DFT results

phi-AgIn$_2$ in I4/mcm, (101) face, 8.9 Å film; PET-MAD-S 1.6 (machine-learned potential); E$_{surf}$: 0.6 J/m2